First-principles data

Crystal, Symmetry, Functional, Result
CoMn2TiO6, R3, r2SCAN+U, "Co c-axis RMS displacement at 298 K 0.079 angstrom; u_rms,⊥c(Co, 298 K) 0.068 angstrom; Mn c-axis RMS displacement at 298 K 0.067 angstrom; u_rms,⊥c(Mn, 298 K) 0.065 angstrom; Ti c-axis RMS displacement at 298 K 0.067 angstrom; u_rms,⊥c(Ti, 298 K) 0.063 angstrom"
SrPO3F, P21/c, r2SCAN, "rms vibrational amplitude of O in the a direction at 298 K 0.108 angstrom; RMS atomic displacement (O, b axis, 298 K) 0.106 angstrom; O c-axis RMS displacement at 298 K 0.110 angstrom; rms vibrational amplitude of F in the a direction at 298 K 0.122 angstrom; RMS atomic displacement (F, b axis, 298 K) 0.131 angstrom; F c-axis RMS displacement at 298 K 0.122 angstrom"